In₂Sc₄AsTe (Cmmm); SG4; electronic DOS in a window of about ±0.2 eV centered on the Fermi energy 0.675 states/eV per atom
sodium barium niobium oxide (NaBaNb₂O₆) (P4/mmm); BEEF-vdW; electronic DOS in a window of about ±0.2 eV centered on the Fermi energy 0.195 states/eV per atom
Se (C2/m); vdW-DF2; electronic DOS in a window of about ±0.2 eV centered on the Fermi energy 0.711 states/eV per atom; average Fermi velocity 5.246 10⁵ m/s
NbCu5 (F-43m), at 6 GPa; optB86b-vdW; electronic DOS in a window of about ±0.2 eV centered on the Fermi energy 0.496 states/eV per atom
hcp Fe, +0.75% shear strain between [0001] and [1-100]; HSE; electronic DOS in a window of about ±0.2 eV centered on the Fermi energy 0.791 states/eV per atom; average Fermi velocity 5.399 10⁵ m/s; energy difference ΔE with respect to the unstrained lattice 0.347 meV per atom; shearing stress 1.536 GPa
eta-Ti₃N₂ (R-3m); HISS; electronic DOS in a window of about ±0.2 eV centered on the Fermi energy 0.230 states/eV per atom; GH 181.4 GPa; Hill-averaged Young's modulus 440.1 GPa; elastic tensor component C11 524.9 GPa; elastic tensor component C12 104.8 GPa; elastic tensor component C13 128.9 GPa
MnFe2Si (Fm-3m); HSE; electronic DOS in a window of about ±0.2 eV centered on the Fermi energy 0.659 states/eV per atom; spin polarization around the Fermi energy -60.34 %; largest local magnetic moment (spin contribution) 3.411 Bohr magnetons
lutetium iron antimonide (Lu₃FeSb) (P4/mmm), on the lattice of La3FeSb; LDA; electronic DOS in a window of about ±0.2 eV centered on the Fermi energy 1.059 states/eV per atom
ordered HfS₀.₅SeTe₀.₅ (P3m1), on the lattice of Ge2SSe2Te; rVV10; electronic DOS in a window of about ±0.2 eV centered on the Fermi energy 0.265 states/eV per atom
Fe4PtNi (Cmmm); LDA; electronic DOS in a window of about ±0.2 eV centered on the Fermi energy 1.112 states/eV per atom; spin polarization around the Fermi energy 17.88 %; largest local magnetic moment (spin contribution) 2.398 Bohr magnetons
Nb-Ni-In compound NbNi₂In (P4/mmm); SCAN; electronic DOS in a window of about ±0.2 eV centered on the Fermi energy 0.564 states/eV per atom; average Fermi velocity 3.799 10⁵ m/s
LaIrSiC (P4/nmm); LAK; electronic DOS in a window of about ±0.2 eV centered on the Fermi energy 0.137 states/eV per atom
Ni2Ge (P63/mmc); LDA; electronic DOS in a window of about ±0.2 eV centered on the Fermi energy 0.608 states/eV per atom
YB₂C₂ (I4/mcm); HSE; electronic DOS in a window of about ±0.2 eV centered on the Fermi energy 0.136 states/eV per atom
Cd2SSe (I41/amd), -0.75% biaxial strain in the (001) plane; GGA-PBEsol; electronic DOS in a window of about ±0.2 eV centered on the Fermi energy 0.231 states/eV per atom; energy difference ΔE with respect to the unstrained lattice 1.066 meV per atom; direction-averaged in-plane stress σip (positive for tension) -1.124 GPa
ScIrFeGa (F-43m); LDA (VWN); electronic DOS in a window of about ±0.2 eV centered on the Fermi energy 1.171 states/eV per atom; average Fermi velocity 1.717 10⁵ m/s; spin polarization around the Fermi energy -83.35 %; largest local magnetic moment (spin contribution) 0.960 Bohr magnetons
Ag2CuSbS4 (I-42m); rMS-RPBEl; electronic DOS in a window of about ±0.2 eV centered on the Fermi energy 0.060 states/eV per atom
V-Co-Al compound VCo₃Al₂ (P4/mmm); LDA; electronic DOS in a window of about ±0.2 eV centered on the Fermi energy 1.149 states/eV per atom; spin polarization around the Fermi energy 15.17 %; largest local magnetic moment (spin contribution) 0.390 Bohr magnetons
lanthanum gallium aluminum germanide (La₂GaAl₂Ge) (P-6m2), -0.5% biaxial strain in the (0001) plane; GGA-PBEsol; electronic DOS in a window of about ±0.2 eV centered on the Fermi energy 0.442 states/eV per atom; energy difference ΔE with respect to the unstrained lattice 0.694 meV per atom; direction-averaged in-plane stress σip (positive for tension) -0.920 GPa
BaPt3Ag2 (P6/mmm); WC; electronic DOS in a window of about ±0.2 eV centered on the Fermi energy 0.360 states/eV per atom
niobium titanium nitride (NbTiN₂) (Pmc2₁); HSE; electronic DOS in a window of about ±0.2 eV centered on the Fermi energy 0.437 states/eV per atom
Ti3HfIn2 (P4/mmm); LDA; electronic DOS in a window of about ±0.2 eV centered on the Fermi energy 0.996 states/eV per atom
ordered Hf₀.₅Zr₀.₅Co₂ (F-43m); vdW-DF; electronic DOS in a window of about ±0.2 eV centered on the Fermi energy 1.419 states/eV per atom
Ru-Al compound Ru₂Al₃ (I4/mmm), -4.5% biaxial strain in the (110) plane, other dimensions held; revTPSS; electronic DOS in a window of about ±0.2 eV centered on the Fermi energy 0.238 states/eV per atom; energy difference ΔE with respect to the unstrained lattice 92.23 meV per atom; direction-averaged in-plane stress σip (positive for tension) -27.41 GPa
HfNbAs (P4/nmm); GGA-PBEsol; electronic DOS in a window of about ±0.2 eV centered on the Fermi energy 0.560 states/eV per atom; orientationally averaged unscreened plasma frequency 4.347 eV; ħω_p,ab 4.767 eV; c-axis Drude plasma frequency 3.353 eV; bulk resistivity × MFP, directional mean 13.80 10⁻¹⁶ Ω m²; (ρλ)_ab 12.12 10⁻¹⁶ Ω m²
Ti6C (Cmmm); PBEsol+U; electronic DOS in a window of about ±0.2 eV centered on the Fermi energy 0.780 states/eV per atom
HfSnS2Te2 (P3m1), +3% uniaxial strain along [11-20]; rev-vdW-DF2; electronic DOS in a window of about ±0.2 eV centered on the Fermi energy 0.285 states/eV per atom; energy difference ΔE with respect to the unstrained lattice 3.845 meV per atom; uniaxial stress (+ tensile, − compressive) 1.636 GPa
vanadium antimonide (VSb₂) (I4/mcm), on the lattice of FeSb2; GGA-PBEsol; electronic DOS in a window of about ±0.2 eV centered on the Fermi energy 0.828 states/eV per atom
Pd-Al compound Pd₃Al (P6₃/mmc), on the lattice of Ag3Al; AM05; electronic DOS in a window of about ±0.2 eV centered on the Fermi energy 0.820 states/eV per atom
GeB (Iba2); r²SCAN; electronic DOS in a window of about ±0.2 eV centered on the Fermi energy 0.119 states/eV per atom
Co3PdC (Pm-3m); HSE; electronic DOS in a window of about ±0.2 eV centered on the Fermi energy 0.342 states/eV per atom; spin polarization around the Fermi energy -44.19 %; largest local magnetic moment (spin contribution) 2.107 Bohr magnetons
Pr-Fe compound PrFe₂ (Fd-3m); r²SCAN (remark: doubtful: the run may have ended in a false, metastable or unconverged electronic or spin state); electronic DOS in a window of about ±0.2 eV centered on the Fermi energy 2.554 states/eV per atom; spin polarization around the Fermi energy 40.71 %; largest local magnetic moment (spin contribution) 2.514 Bohr magnetons